Simulation summary

Crystal & System & Theory & Remark & d_min(C–Ir), adsorbate C to surface Ir [angstrom] & C–N bond distance in the adsorbate [angstrom] \\
\hline
CN on C/Ir(111) at an C precoverage of 3.9 atoms/nm² & simulation cell of 1.03 nm² in the surface plane & rev-vdW-DF2 & the search may have missed a lower arrangement of the layer & 1.96 & 1.17 \\